Q: What does DFT-HSE06 give for the (100) surface of Sb2OS2 [Cmc21] (5.8 Å film) (remark: doubtful: the cells may differ in a second way, such as a distortion that only some of them made, so their differences needn't come from the stated change)?
A: The computed energy band gap is 1.51 eV.

Q: What does DFT-HSE06 give for AuAlSeS [Cm]?
A: The computed energy band gap is 2.19 eV.

Task: estimate the DFT-HSE06 result for the (100) facet of Nb2Rh [I4/mcm] (6.2 Å film).
Answer: computed energy band gap 0.00 eV

Q: What does HSE12s give for the (110) facet of MgZr2Mo [P4/mmm] (4.8 Å film)?
A: The computed energy band gap is 0.00 eV.

Q: What does DFT-HSE06 give for Y2Co3Al [R-3m]?
A: The computed energy band gap is 0.00 eV.

Q: What does DFT-HSE06 give for EuCuGa3 [I4mm] (remark: not the ground state)?
A: The computed energy band gap is 0.00 eV.

Q: What does DFT (LDA) give for FeNi4Al [C2/m]?
A: The computed energy band gap is 0.00 eV.

Q: What does GW (G0W0 from r²SCAN) give for RhTaO4 [P2/c]?
A: The computed energy band gap is 1.76 eV.

Task: estimate the HISS result for the (110) facet of Mo3Cr [P4/mmm] (4.3 Å film).
Answer: computed energy band gap 0.00 eV

Q: What does HSE06+D3 give for Ge4Ga4Bi4SeS3 [P3m1]?
A: The computed energy band gap is 0.41 eV.

Task: estimate the DFT-HSE06 result for the (100) facet of RbAuS2 [Cmcm] (5.7 Å film).
Answer: computed energy band gap 2.10 eV

Q: What does DD-r²SCANH give for Zn2HgS3 [P1]?
A: The computed energy band gap is 1.86 eV.

Task: estimate the DFT-r2SCAN result for Pb4CdS2Se3 [Cm].
Answer: computed energy band gap 0.71 eV

Task: estimate the DFT-PBEsol result for ScZrZn2 [Cmcm].
Answer: computed energy band gap 0.00 eV

Q: What does SOGGA give for the (100) facet of Rb2PdH4 [I4/mmm] (15.0 Å film)?
A: The computed energy band gap is 2.40 eV.

Q: What does DFT-HSE06 give for HfSi2C3 [Imm2]?
A: The computed energy band gap is 1.22 eV.

Task: estimate the r²SCAN+rVV10 result for TiW8 [I4/mmm].
Answer: computed energy band gap 0.00 eV

Q: What does DFT-HSE06 give for TiW2NbO8 [Imm2]?
A: The computed energy band gap is 0.00 eV.

Task: estimate the rVV10 result for AuNbS3 [P21/m] (remark: doubtful: the gap is so narrow that the bands may be crossed or inverted).
Answer: computed energy band gap 0.07 eV

Q: What does DFT-HSE06 give for the (110) surface of SrHN [Cmcm] (12.0 Å film)?
A: The computed energy band gap is 2.07 eV.

Task: estimate the HSE06+D3(BJ) result for WCl4 [C2/m].
Answer: computed energy band gap 1.11 eV

Q: What does r²SCAN+SOC give for the (100) facet of ZrCu2Si2 [I4/mmm] (5.6 Å film)?
A: The computed energy band gap is 0.00 eV.

Task: estimate the DFT-HSE06 result for the (11-20) surface of HfNbWC3 [P3m1] (6.3 Å film).
Answer: computed energy band gap 0.00 eV

Task: estimate the DFT-HSE06 result for the (101) facet of CaAu4Ag2 [I4/mmm] (4.3 Å film).
Answer: computed energy band gap 0.00 eV